RhMnNi2Se8 (C2/m) (at 2 GPa) was studied in r²SCAN+rVV10 (remark: not the ground state), where its electronic density of states near the Fermi level (within about 0.4 eV) equals 0.356 states/eV per atom, its degree of spin polarisation around EF equals 6.30 % and its largest atomic spin magnetic moment equals 3.273 μB.
Within HSE06, Fe1 Mn3 Ni3 (P1) (cell parameters taken from FeMn3Pd3) is found to have an electronic density of states near the Fermi level (within about 0.4 eV) of 0.354 states/eV per atom, a degree of spin polarisation around EF of 4.57 % and a largest atomic spin magnetic moment of 4.344 μB.
Within WC, Co2 Pt1 Sc1 (P4/mmm) (↑↓↑↓ spin order) is found to have an electronic density of states near the Fermi level (within about 0.4 eV) of 1.326 states/eV per atom, a largest atomic spin magnetic moment of 0.965 μB and an energy relative to the state initialized with parallel spins of 33.62 meV per Co atom.
Co2Pt3Pd2 (C2/m) (no spin) was studied in PBEsol, where its electronic density of states near the Fermi level (within about 0.4 eV) equals 1.956 states/eV per atom.
Within PBEsol, C3 Si2 V1 (Cm) is found to have an electronic density of states near the Fermi level (within about 0.4 eV) of 0.417 states/eV per atom, a degree of spin polarisation around EF of 33.93 %, a largest atomic spin magnetic moment of 0.749 μB and an E − E(Cmc21 order, 44% unlike pairs) of 12.69 meV per atom.
Ta1 V15 (Cmmm) was studied in r2SCAN, where its electronic density of states near the Fermi level (within about 0.4 eV) equals 1.568 states/eV per atom.
Ti8Fe2InGa5 (I4/mmm) was studied in PBEsol, where its electronic density of states near the Fermi level (within about 0.4 eV) equals 0.786 states/eV per atom.
Au1 Ni1 Pd1 Zn3 (I4/mmm) was studied in PBEsol, where its electronic density of states near the Fermi level (within about 0.4 eV) equals 0.319 states/eV per atom.
W6Ni7 (R-3m) (+0.5% biaxial strain in the (0001) plane) was studied in PBEsol, where its electronic density of states near the Fermi level (within about 0.4 eV) equals 1.080 states/eV per atom, its E_strained − E_unstrained equals 1.133 meV per atom and its half-trace of the in-plane stress tensor (compression negative) equals 2.815 GPa.
MnGe2 (P4/mmm) (spins ferromagnetic) was studied in PBEsol, where its electronic density of states near the Fermi level (within about 0.4 eV) equals 0.637 states/eV per atom, its degree of spin polarisation around EF equals -36.01 % and its largest atomic spin magnetic moment equals 0.680 μB.
Within PBEsol, cubic magnesium manganite is found to have an electronic density of states near the Fermi level (within about 0.4 eV) of 0.699 states/eV per atom, a degree of spin polarisation around EF of 54.31 % and a largest atomic spin magnetic moment of 3.477 μB.
Fe1 Hg1 (P4/mmm) was studied in LDA (remark: not the ground state), where its electronic density of states near the Fermi level (within about 0.4 eV) equals 1.720 states/eV per atom and its largest atomic spin magnetic moment equals 2.719 μB.
niobium arsenide (NbAs) (Cmcm) was studied in HSE06, where its electronic density of states near the Fermi level (within about 0.4 eV) equals 0.357 states/eV per atom.
Within PBEsol, Co1 Cu2 Mn1 Te4 (P-42m) is found to have an electronic density of states near the Fermi level (within about 0.4 eV) of 0.611 states/eV per atom and a largest atomic spin magnetic moment of 2.938 μB.
Within LDA, Al2 As1 Ga1 N2 (P3m1) (+1.5% (10-10) biaxial strain) is found to have an electronic density of states near the Fermi level (within about 0.4 eV) of 0.142 states/eV per atom.
Mg4Pd2GaAl (P-6m2) was studied in MS-B86bl (remark: doubtful: the k-mesh, or the interpolation on it, may be too coarse), where its electronic density of states near the Fermi level (within about 0.4 eV) equals 0.287 states/eV per atom.
Within optB88-vdW, Te3 Y8 (R-3m) (under 4 GPa) is found to have an electronic density of states near the Fermi level (within about 0.4 eV) of 1.091 states/eV per atom.
Within SOGGA, Pd8CuAgIn6 (I4/mmm) is found to have an electronic density of states near the Fermi level (within about 0.4 eV) of 0.361 states/eV per atom.
Within WC, V11Cu (Immm) (remark: doubtful: the average over energy may be far from the value at the Fermi level itself, and can even change the other way) is found to have an electronic density of states near the Fermi level (within about 0.4 eV) of 1.272 states/eV per atom.
Cr1 Hf2 Mn1 Zr2 (Cmcm) (cell parameters taken from Zr2CrTi2Mn) was studied in r2SCAN, where its electronic density of states near the Fermi level (within about 0.4 eV) equals 0.936 states/eV per atom.
Within PBEsol, Ir1 Mo12 Pt3 (Fm-3) is found to have an electronic density of states near the Fermi level (within about 0.4 eV) of 1.021 states/eV per atom.
HfScIr2 (P42/mmc) was studied in LDA (remark: doubtful: the cells may differ in a second way, such as a distortion that only some of them made, so their differences needn't come from the stated change), where its electronic density of states near the Fermi level (within about 0.4 eV) equals 0.704 states/eV per atom.
Bi1 Ge1 Se2 Y4 (Imma) was studied in WC, where its electronic density of states near the Fermi level (within about 0.4 eV) equals 0.288 states/eV per atom.
Ge1 La2 Lu2 O1 Si1 (Cmmm) was studied in HISS, where its electronic density of states near the Fermi level (within about 0.4 eV) equals 0.580 states/eV per atom.
Within PBEsol+SOC, Co1 Fe3 Pt4 (I4/mmm) (remark: not the ground state; doubtful: the run may have ended in a false, metastable or unconverged electronic or spin state) is found to have an electronic density of states near the Fermi level (within about 0.4 eV) of 1.151 states/eV per atom, a largest atomic spin magnetic moment of 2.936 μB and a maximum absolute site-resolved orbital moment m_orb of 0.078 μB.
Ba1 Mo1 Se3 W2 (P2_1/m) was studied in OFR2, where its electronic density of states near the Fermi level (within about 0.4 eV) equals 0.414 states/eV per atom.
Al6 Ni1 Ti1 (C2) (-0.8% [100] uniaxial strain) was studied in PBEsol, where its electronic density of states near the Fermi level (within about 0.4 eV) equals 0.412 states/eV per atom, its E_strained − E_unstrained equals 0.458 meV per atom and its uniaxial stress σ (positive in tension) equals -1.316 GPa.
Ge4 S5 Te3 (P3m1) was studied in r²SCAN+D3(BJ), where its electronic density of states near the Fermi level (within about 0.4 eV) equals 0.367 states/eV per atom.
Al7 Mo6 (R-3m) (+2% [0001] uniaxial strain, lateral dimensions fixed) was studied in r²SCAN+D3(BJ), where its electronic density of states near the Fermi level (within about 0.4 eV) equals 0.544 states/eV per atom, its E_strained − E_unstrained equals 6.705 meV per atom and its uniaxial stress σ (positive in tension) equals 7.301 GPa.
Within r2SCAN, Cu9 Ge1 Hg2 (P4/mmm) is found to have an electronic density of states near the Fermi level (within about 0.4 eV) of 0.262 states/eV per atom, a VRH-averaged elastic modulus E of 119.1 GPa, a single-crystal elastic constant C11 of 178.9 GPa, a single-crystal elastic constant C12 of 97.63 GPa, a single-crystal elastic constant C13 of 128.3 GPa and a single-crystal elastic constant C33 of 168.7 GPa.
Within HSE12s, ZrPt5Co2 (I4/mmm) (spins alternating (100) planes) is found to have an electronic density of states near the Fermi level (within about 0.4 eV) of 0.256 states/eV per atom and a largest atomic spin magnetic moment of 2.622 μB.
Within rev-vdW-DF2, VHfTaS6 (R3) is found to have an electronic density of states near the Fermi level (within about 0.4 eV) of 0.445 states/eV per atom, a degree of spin polarisation around EF of 54.70 % and a largest atomic spin magnetic moment of 1.439 μB.